Compound	Space group	System	Method	Workfunction [eV]
ScZr3In3	-	(0001) film, about 12 Å thick (on the ordered crystal's own axes), with Ga for the outermost In	PBEsol	3.87
Ca2Sc2Sb2P	I4/mmm	(100) surface, 7.2 Å film	SG4	3.27